DFT results

We ran DFT (PBEsol) on FeTi2S3Se (Cm) and found that its near-Fermi-level density of states (DOS, window half-width ≈ 0.2 eV) is 0.556 states/eV per atom.